{"formula": "Ti2VMo2", "sg": "R-3m", "case": "Nb-for-Ti substitution, on 1 of 14 sublattice sites", "xc": "DFT-PBEsol", "density of states within about 0.4 eV of the Fermi energy [states/eV per atom]": 1.204}
{"formula": "rock-salt neptunium monotelluride", "xc": "DFT-PBEsol", "magnetic moment [μB/atom]": 2.23}
{"formula": "SrCaSn2O6", "sg": "Pmn21", "case": "Ge-for-Sn substitution, on 1 of 8 sublattice sites", "xc": "DFT-HSE06", "calculated maximum gap around the Fermi energy [eV]": 3.710, "calculated electronic gap between occupied and empty levels [eV]": 3.710}
{"formula": "ScAl4As3Se3", "sg": "Pmm2", "xc": "rMS-RPBEl", "Al5As3Se3–Sc5As3Se3 mixing energy (Pmm2 endmembers as reference) [meV/atom]": 55.84}
{"formula": "Hf5Te4", "sg": "I4/m", "case": "In substituting for Hf (13-fold site), 1 in 15", "xc": "DFT-HSE06", "substitution energy E_sub [eV]": 1.82}
{"formula": "MgPd2Ag", "sg": "P4/mmm", "xc": "DFT-HSE06", "remark": "doubtful: the average over energy may be far from the value at the Fermi level itself, and can even change the other way", "density of states within about 0.4 eV of the Fermi energy [states/eV per atom]": 0.222}
{"formula": "ZrTeHI", "sg": "R3m", "case": "atomically thin sheet, thickness of 2 layers", "xc": "r²SCAN+D3(BJ)", "harmonic mean of the directional hole effective masses [m_0]": 0.689}
{"formula": "FeCoNi2", "sg": "P-3m1", "xc": "DFT-PBEsol", "length of lattice vector a [Å]": 2.460, "c-axis length [Å]": 8.068, "D_calc [g/cm3]": 9.116, "mean nearest-neighbour (NN) spacing [Å]": 2.457, "shortest interatomic distance [Å]": 2.456}